Formula; Symmetry; Case; Method; Volume [Å³/atom]
Ga2TaAsO8; Cmmm; -; AM05; 10.3
Cu1 In1 Sn1; R3̄m; -; PET-OMat-S (machine-learned potential); 22.2
Ge2 Mo1 Ru3; P4/mmm; -; DFT-LDA; 13.6
Ag2 I4 Te1; I4/m; +0.8% (100) biaxial strain; r²SCAN; 37.8
Ga1 Pd1 Zr1; Cm; -; r²SCAN; 17.1
Ag1 Ga2 Ti2 Zn1; P6̄m2; under an applied pressure of 12 GPa; r2SCAN+SOC; 14.5
Lu2S2BrI; Pmm2; -; r2SCAN+D3(BJ); 30.0
Ta3NbMo3Pt; Pmmm; -; r²SCAN; 16.6